In5Gd3 in Cmcm by DFT-r2SCAN -> formation energy from the elements -0.59 eV per atom
AlAsO4 in P-421m by DFT-r2SCAN -> formation energy from the elements -2.15 eV per atom; vs measured: AlAsO4 (P3121): formation enthalpy -1431.1 kJ/mol, or -2.4721 eV/atom (298.15 K)
LaCo2Si2 in P21/c by DFT-r2SCAN -> formation energy from the elements -0.64 eV per atom
V2Hg3O8 in P4332 by r2SCAN+U -> formation energy from the elements -1.43 eV per atom
AlSb in Pm-3n by r2SCAN+rVV10 -> formation energy from the elements -0.01 eV per atom; vs measured: AlSb (sphalerite, F-43m): formation enthalpy -12.44 kcal/mol, or -0.2697 eV/atom (298 K, extrapolated from 800 K with constant ΔCp, solid-electrolyte emf)
V3O7 in P21/c by r2SCAN+D4 -> formation energy from the elements -2.53 eV per atom; vs measured: V3O7 (C2/c): formation enthalpy -2327.9 kJ/mol (298 K)
MnNaSi2O6 in C2/c by DFT-r2SCAN -> formation energy from the elements -2.67 eV per atom
TiCs2GeO5 in R3 by DFT-r2SCAN -> formation energy from the elements -2.39 eV per atom
Sb9Te in P-3m1 by r2SCAN+D4 -> formation energy from the elements -0.02 eV per atom
Zn4Re2Te3O20 in P-3 by r2SCAN+rVV10 -> formation energy from the elements -1.41 eV per atom
IrY8 in P-3m1 by DFT-r2SCAN -> formation energy from the elements -0.14 eV per atom
Ni2Co2Ge in R-3m by DFT-r2SCAN -> formation energy from the elements -0.05 eV per atom